Computed values

a learned potential, on a structure that the potential relaxed and DFT didn't gives Zr5Ca2N8 (C2/m, monoclinic) a volume by a learned potential, on a structure that it relaxed and DFT didn't of 13.59 Å³ per atom, a formation energy by a learned potential, on a structure that it relaxed and DFT didn't of -1.636 eV per atom and an energy above rivals by a learned potential, on a structure that it relaxed and DFT didn't of 46 meV per atom.
r2SCAN+rVV10 predicts that the (100) face of CuAg2PSe4 (I-4, tetragonal) has a surface energy of 0.52 J/m².
r2SCAN+rVV10 predicts that Na4BaTi2Si10B2O30 (P-1) has a bulk modulus of 84 GPa.
r2SCAN+U gives VNiNaO4 (R-3, rhombohedral) a density of 3.46 g/cm³ and an energy above competing phases of 1 meV/atom.